Simulation summary

According to r²SCAN, the (100) monoclinic La6RuTe5 surface (C2/m, #12) (slab thickness = 11.0 Å) has a surface energy σ of 0.82 J m-2. At the GGA-PBEsol level, neutral Ca_i in rhombohedral CaZnAsH (R-3m, #166) (56-atom supercell) (remark: doubtful) shows a M_tot per cell of 0.452 Bohr magnetons and a max. atomic spin moment ms of 0.015 Bohr magnetons. According to GGA-PBEsol, cubic V12AlSn3 (Fm-3, #202) has a bulk modulus B0 of 172 GPa. At the r2SCAN+SOC level, the (100) tetragonal Pt2NiZn surface (I4/mmm, #139) (slab thickness = 3.9 Å) shows an average DOS within approximately ±0.2 eV of the Fermi level of 0.849 states/eV per atom, a max. atomic spin moment ms of 0.917 Bohr magnetons and a maximum magnitude of the site-projected orbital moment of 0.071 Bohr magnetons. According to HSE, Ge_I (site 2 of 2) in a sheet of LiInI4O12 (sublattice concentration 1/8) has a theoretical largest energy gap near the Fermi level of 2.263 eV, a theoretical occupied-unoccupied gap of 2.071 eV, a M_tot per cell of 1 Bohr magnetons and a max. atomic spin moment ms of 0.438 Bohr magnetons. At the PET-OMat-S (machine-learned potential) level, orthorhombic Rh2Ni3 (Immm, #71) (remark: without LO-TO splitting) shows a highest phonon wavenumber at q = 0 (without LO–TO splitting) of 244 cm⁻¹. According to GGA-PBEsol, the (001) surface of CaSnF6 (Fm-3m) (12.7 Å film) has an IP of 9.23 eV. According to GGA-PBEsol, a (100) surface slab of NiAgZn4 (thickness ≈ 13 Å, indexed as {001} in the underlying tetragonal cell, Li substituted for the outermost Zn) has an average DOS within approximately ±0.2 eV of the Fermi level of 0.343 states/eV per atom.